- SrPbF6 (R-3): r2SCAN+rVV10 density 6.44 g/cm³, energy above competing phases 9 meV/atom, cohesive energy 4.26 eV/atom